[GFN1-xTB (tight binding)] 1T-NbSe₂ (P3̄m1, #164): DOS within ~0.4 eV of EF = 1.033 states/eV per atom
[r²SCAN+D3(BJ)] tantalum tungsten sulfide (Ta₂W₃S₁₀) (P1, #1): DOS within ~0.4 eV of EF = 0.303 states/eV per atom
[r²SCAN] titanium aluminum nitride (TiAl₃N₄) (I4/mmm, #139): DOS within ~0.4 eV of EF = 0.272 states/eV per atom
[r²SCAN] yttrium rhodium phosphide (YRhP) (I4₁md, #109): DOS within ~0.4 eV of EF = 0.495 states/eV per atom